A Zn atom (bonded to 4 O; 2.89 Å from the defect) at an O vacancy holding two H (charge 0; as two H on metals; the missing O was bonded to 2 Ga and 1 Zn; nearest metals Ga at 1.7 Å, Ga at 1.9 Å, Zn at 3.4 Å, In at 3.9 Å and Ga at 4.1 Å) in low-density amorphous InGaZnO₄ (5.24 g/cm³) was studied in r2SCAN meta-GGA (remark: such values missed their lab check; a learned potential made the glass), where its ⁶⁷Zn quadrupole coupling constant (C_Q) equals -19.1 MHz and its EFG asymmetry parameter η equals 0.11.